Nb2GaC MAX phase in P63/mmc, +1.5% biaxial strain in the (0001) plane, other dimensions held
functional: r2SCAN
density of states within about 0.2 eV of the Fermi energy: 0.438 states/eV per atom
E(ε) − E(0): 8.239 meV atom⁻¹
half-trace of the in-plane stress tensor (compression negative): 5.796 GPa

Zn2HgSTe2 in Imm2
functional: PBEsol
Debye temperature from elastic wave velocities: 200.9 K

ZrAl2 in P6/mmm, -1.5% uniaxial strain along [1-100]
functional: SCAN
density of states within about 0.2 eV of the Fermi energy: 0.358 states/eV per atom
mean Fermi velocity ⟨v_F⟩: 6.737 10⁵ m/s
E(ε) − E(0): 2.455 meV atom⁻¹
σ (uniaxial, tension positive): -2.852 GPa

Zr2Co2Ag in Immm, -0.75% biaxial strain in the (001) plane
functional: TM
total magnetic moment per atom: 0.15 μ_B/atom

CaCu2Zn2B in P4/mmm
functional: HISS
remark: without LO-TO splitting
maximum zone-center phonon frequency (no LO-TO splitting): 549 cm⁻¹

K2WO4 in I-42m
functional: rMGGAC
electron effective mass: 0.75 m₀

BeO in Pm-3n, at 5 GPa
functional: PBE0
calculated band gap: 7.92 eV
experiment: BeO (P63mc) at ambient pressure: band gap 10.6 eV

stannite Cu2ZnSnSe4, -2.4% uniaxial strain along [110]
functional: HSE06
calculated band gap: 0.68 eV
experiment: unstrained Cu2ZnSnSe4 (I-4): band gap 1.0 eV (direct)